First-principles data

Q: What does PW91 give for the (110) surface of HfTiSi2 (P21/m) (12.0 Å film)?
A: The electron work function is 3.09 eV.

Task: estimate the DFT (PBEsol) result for a Li atom occupying a Cu lattice site (Li_Cu) (next to 9 Cu and 3 Ni) in NiAgCu₂ (#11) (x_Li = 6.25%).
Answer: a-axis lattice constant 4.548 Å, lattice parameter b 2.641 Å, unit-cell edge length c 8.499 Å, average distance from the impurity site to the 12 nearest atoms 2.570 Å and ΔV_atom/V_atom 0.240 %

Q: What does HSE06@PBE give for a (001) slab of strontianite (SrCO₃) (#62) (film thickness 16.8 Å)?
A: The ionization potential is 5.88 eV.

Q: What does PW91 give for CaHCl (112̄0) (#194) (film thickness 5.8 Å)?
A: The ionization potential is 4.33 eV.